Simulation summary

A (110)-oriented surface of AlNiMoTa (#216) (film 6.5 angstroms in thickness) was studied in r2SCAN meta-GGA, where its specific surface energy equals 2.32 J m⁻². Within GGA-PBEsol, the (101) surface of SrNi4Ga2 (I4/mcm) (7.9 Å film) is found to have a specific surface energy of 1.42 J m⁻². Within GGA-PBEsol, a (001)-oriented surface of Sr2SiF8 (#12) (film 4.4 angstroms in thickness) is found to have a specific surface energy of 0.32 J m⁻². Within r2SCAN meta-GGA, a (010)-oriented surface of Al3Ir (#63) (film 9.5 angstroms in thickness) is found to have a specific surface energy of 1.55 J m⁻². Within r2SCAN+SOC, a (100)-oriented surface of IrMgP (#62) (film 12.7 angstroms in thickness) (remark: doubtful: it includes the strain energy of another functional's geometry) is found to have a specific surface energy of 1.33 J m⁻². The (100) surface of W3Mo (I4/mmm) (8.9 Å film) was studied in HSE12s (remark: doubtful: it includes the strain energy of another functional's geometry), where its specific surface energy equals 3.77 J m⁻². The (10-10) surface of Sc4IrCu2Zn (R-3m) (5.3 Å film) was studied in N12 (remark: doubtful: it includes the strain energy of another functional's geometry), where its specific surface energy equals 1.68 J m⁻². The (110) surface of In2NAs (Pmc21) (16.9 Å film) was studied in HSE06 hybrid DFT (remark: doubtful: it includes the strain energy of another functional's geometry), where its specific surface energy equals 0.48 J m⁻².